Calculated properties

Compound, Space group, Case, Functional, Remark, Result
gas-phase reaction Ti(nPr)(NMe2)3 → TiH(NMe2)3 + propene, -, -, ωB97M-V//PBE0-D3(BJ), not checked against measurements, activation enthalpy at 298 K (one step) 144.5 kJ/mol; Gibbs energy of activation at 298 K and 1 bar (one step) 147 kJ/mol; Gibbs energy of activation at 500 K and 1 bar (one step) 148 kJ/mol; Gibbs energy of activation at 700 K and 1 bar (one step) 150 kJ/mol
interstitial H in amorphous In-Zn oxide (In:Zn = 1:2), -, mean over O sites bonded to 3 In + 2 Zn, r2SCAN, a learned potential made the glass; not checked against measurements, energy relative to the average O site (charge +1) 0.22 eV
gas-phase dissociative electron attachment e⁻ + SnMe3(OSiH3) → SnMe3 + SiH3O⁻, -, -, B2GP-PLYP-D3(BJ)//ωB97X-D3(BJ), not checked against measurements, thermochemical threshold energy at 0 K 1.27 eV
nickel monosilicide, No. 62, "MnP-type phase, lattice parameters b < a < c, shear deformation in the (010)[001] system with relaxation of the other stresses", r2SCAN, -, stiffness of the softest long-wavelength acoustic wave (at 10.5% shear strain) 6.8 GPa
amorphous InGaZnO4 (cooled at 3 K/ps), -, "O atom (bonded to 1 In, 1 Ga and 1 Zn; 3.48 Å from the defect) at interstitial H (charge +1; as a hydroxyl; nearest metals Zn at 2.4 Å, In at 2.7 Å, Zn at 2.9 Å, Ga at 3.0 Å and Zn at 3.0 Å)", r2SCAN, "not checked against measurements; a learned potential made the glass; includes a lasting rearrangement of the glass; without the cell's charged background, about 0.2 eV higher per unit of positive charge; with the core hole its sign may differ", initial-state O 1s binding-energy shift (relative to its element's mean in the defect-free film) -0.08 eV; initial-state O 1s binding-energy shift (relative to the same atom without the defect) -0.04 eV
a Si dangling bond (backed by two Si and one O) near the interface of La-doped HfO2/SiO2 on Si(001), -, "0.4 Å into the Si from interface 4, the lower (001) face of Si against SiO2, total charge 0, reaction: Si• + H2 → Si-H + H", HISS, "one path at one site in one model; the released atom ends up bonded, not free; the same calculation in HSE06 missed its lab check", energy of the initial state relative to the neutral dangling bond alone and H2 in the gas -0.01 eV; energy of the transition state relative to the neutral dangling bond alone and H2 in the gas 1.03 eV; energy of the final state relative to the neutral dangling bond alone and H2 in the gas -0.70 eV; reaction energy from separated reactants to separated products 0.81 eV
gaseous SiMe3(iPr), -, name: isopropyltrimethylsilane, binary-encounter-Bethe (BEB) theory on Hartree-Fock orbitals with an ωB97M-V threshold, not checked against measurements, "electron-impact ionization rate coefficient (Maxwellian electrons, kT = 2 eV) 3.5e-16 m³/s; electron-impact ionization rate coefficient (Maxwellian electrons, kT = 3 eV) 3.2e-15 m³/s; electron-impact ionization rate coefficient (Maxwellian electrons, kT = 5 eV) 2.3e-14 m³/s; electron-impact ionization rate coefficient (Maxwellian electrons, kT = 10 eV) 1.3e-13 m³/s"
gaseous TaCl4(NSi2H6)⁻, -, "doublet, anion of: tetrachloro(disilylamido)tantalum", ωB97X-D3(BJ), -, Hirshfeld charge on the Ta atom 0.48 e; least positive Hirshfeld charge on one Cl atom -0.28 e; most positive Hirshfeld charge on one Cl atom -0.27 e; Hirshfeld charge on the disilylamido ligand -0.37 e; Hirshfeld spin population on the Ta atom 0.77; lowest Hirshfeld spin population on one Cl atom 0.05
neutral W atom interacting with a neutral Pt atom in vacuum, -, "b = 0 trajectory on the lowest electronic state found, as a function of relative translational energy", scalar-relativistic Hartree-Fock, "not checked against measurements; lacks spin-orbit coupling, which matters here", distance of closest approach (at 1 eV) 2.120 Å; distance of closest approach (at 3 eV) 1.950 Å; distance of closest approach (at 10 eV) 1.717 Å; distance of closest approach (at 30 eV) 1.484 Å; distance of closest approach (at 100 eV) 1.227 Å
uncovered (111) face of iridium, -, "C atom (in C6H18HfN3; bonded to 3 H and N; C-N 1.47 Å; one of 5 alike) of the adsorbed product of the step Hf(NMe2)4 → Hf(NMe2)3* + NMe2*, 0.98 nm⁻² coverage", RPBE ΔSCF on r2SCAN+rVV10 geometries, "its lab check passed, but had no case like this; the product may have lower forms", "core-level C 1s binding energy (from the Fermi level, calibrated to one measured line) 285.28 eV"
Ge-doped rutile TiO2 (3 Ge replacing Ti in 8 formula units), -, "one quasi-random cell, stress-free, space group C2/m, the ideal rutile cell's axes a ≤ b, single domain at 0 K and fixed strain", LDA, the same calculation in r2SCAN+rVV10 missed its lab check; undoped rutile TiO2 comes out much too soft, mean static permittivity 50.1; static permittivity along a 53.6; static permittivity along b 53.6; static permittivity along c 43.2
isolated Ir adatom on the bare AlN(10-10) surface, -, -, transition-state theory on HSE06//r2SCAN+rVV10 with r2SCAN+rVV10's prefactor, the same calculation in r2SCAN+rVV10 missed its lab check on barriers; assumes that the spin changes freely along the path, rate per path of hopping in the easiest direction (25 °C) 1.4e+08 s⁻¹; rate per path of hopping in the easiest direction (100 °C) 9.9e+08 s⁻¹; rate per path of hopping in the easiest direction (250 °C) 9.5e+09 s⁻¹; rate per path of hopping in the easiest direction (400 °C) 3.3e+10 s⁻¹
adsorbed Sb atom (Sb_ad) on free-standing monolayer 1T-SnS2, -, -, HSE06, depends on the cell's size; such values missed their lab check, transition level above valence band (+1/0) 2.04 eV; transition level below conduction band (+1/0) 0.49 eV; transition level relative to the vacuum level (+1/0) -5.40 eV
clean Si(001)-(2×1), -, "reaction PH3(g) → PH2* + H* (dissociative adsorption; PH2 goes to the Si atom and H to the As atom) at the two atoms of one dimer (bare Si and bare As), surface cell area 2.36 nm²", transition-state theory on HSE06-D3(BJ)//r2SCAN+rVV10, r2SCAN+rVV10 missed its lab check on barriers; a higher saddle may lie on the way; its electronic state is in doubt; the adsorbed state is at another site, "log10 of the rate constant of crossing the barrier in s⁻¹ (from the adsorbed state, 400 °C) 2.3; log10 of the rate constant of crossing the barrier in s⁻¹ (from the adsorbed state, 600 °C) 4.6; log10 of the rate constant of crossing the barrier in s⁻¹ (from the adsorbed state, 800 °C) 6.1; log10 of the rate constant of crossing the barrier in s⁻¹ (from the adsorbed state, 1000 °C) 7.1"
neutral Na atom interacting with a neutral V atom in vacuum, -, "state: lowest found, energy reference: free atoms", scalar-relativistic LDA, not checked against measurements, interaction energy (0.15 Å apart) 8940.2 eV; interaction energy (0.2 Å apart) 5105.2 eV; interaction energy (0.25 Å apart) 3189.8 eV; interaction energy (0.3 Å apart) 2149.6 eV; interaction energy (0.35 Å apart) 1525.4 eV; interaction energy (0.4 Å apart) 1073.2 eV
"conversion of one Ru(PF3)5(g) with 5 (CH3)2NNH2(g) to Ru(s), releasing 10 HCN(g), 5 PH3(g) and 15 HF(g)", -, -, optB88-vdW//rev-vdW-DF2, "this method missed its lab check, putting depositions too far uphill", electronic reaction energy 24.10 eV; reaction free energy with each gas at 1 bar (200 °C) 3.67 eV; reaction free energy with each gas at 1 bar (300 °C) 0.01 eV; reaction free energy with each gas at 1 bar (400 °C) -3.66 eV
B/La co-substituted wurtzite AlN with cation-site fractions of 12.5% B and 12.5% La, -, "zero stress, one Al36B6La6N48 special quasirandom structure (SQS), single-domain", r2SCAN, the same calculation in r2SCAN+rVV10 missed its lab check, "piezoelectric constant d33,f of a clamped film (along c) 5.59 pm/V"
rock salt-type AlN:Er (4.17% of cations), -, "cell and ions relaxed to zero stress, single Al46Er2N48 SQS cell", r2SCAN+rVV10, -, effective coordination number of Al 5.9; mean bond length of Al 2.030 Å; effective coordination number of Er 6.0; mean bond length of Er 2.196 Å; effective coordination number of N 5.9; mean bond length of N 2.035 Å
elemental silicon, No. 227, "intrinsic-type stacking fault on the (111) plane, 2×10²⁰ h⁺/cm³ in the valence band", LDA on r2SCAN geometries, not checked against measurements, fault energy 32.7 mJ/m²
amorphous phase of In-Ga-Zn-O with 2:2:1 cation stoichiometry, -, "O atom (bonded to 2 In and 1 Ga; 3.94 Å from the defect) at interstitial H (charge +1; as a hydroxyl; nearest metals Zn at 2.3 Å, In at 2.5 Å, Zn at 2.6 Å, In at 2.6 Å and In at 2.8 Å)", r2SCAN, "not checked against measurements; a learned potential made the glass; without the cell's charged background, about 0.2 eV higher per unit of positive charge; with the core hole its sign may differ", initial-state O 1s binding-energy shift (relative to its element's mean in the defect-free film) -0.20 eV; initial-state O 1s binding-energy shift (relative to the same atom without the defect) 0.05 eV
amorphous In-Zn-O with In:Zn = 1:3, -, "Zn atom (neighbours O at 1.95, 1.98, 2.01 and 2.34 Å; nearest metal Zn at 2.79 Å; 2.11 Å from the defect) at an O vacancy (charge +1; the missing O was bonded to 1 In and 3 Zn; nearest metals In at 1.9 Å, Zn at 2.0 Å, Zn at 2.1 Å, Zn at 2.3 Å and Zn at 3.4 Å)", r2SCAN, not checked against measurements; a learned potential made the glass; it may ionize in a larger cell; the isotropic part lacks core polarization; this form is never the stable one in HSE06, isotropic ⁶⁷Zn hyperfine coupling 41.3 MHz; principal ⁶⁷Zn hyperfine value (smallest in size) 39.1 MHz; principal ⁶⁷Zn hyperfine value (middle in size) 39.6 MHz; principal ⁶⁷Zn hyperfine value (largest in size) 45.1 MHz
gaseous Rh(NH2)2, -, name: diamidorhodium, CCSD(T)//ωB97X-D3(BJ), not checked against measurements; a ground state's spin is unsure, adiabatic ionization energy 7.77 eV; adiabatic electron affinity 1.30 eV
hafnium(IV) oxide, No. 29, "H(i), charge -1, C1 symmetry, local vibrational mode: the highest of 3", r2SCAN, -, isotope shift of the harmonic wavenumber (D in place of the defect's H) -456.5 cm-1; harmonic H/D wavenumber ratio (D in place of the defect's H) 1.401
gas-phase reaction SiH3OCH(CH2N(CH3)2)(CH3) → SiH3OC(CH2)(CH3) + HN(CH3)2, -, -, ωB97M-V//PBE0-D3(BJ) in PySCF, not checked against measurements, reaction enthalpy at 298 K 70.8 kJ/mol